Computed values

At the HSE06 level, FePt3Pd3 (space group Cm) shows a calculated band gap of 0.00 eV.

At the LDA level, C2N2Te3 (space group Pnma) (at p = 2 GPa) shows a calculated band gap of 1.20 eV.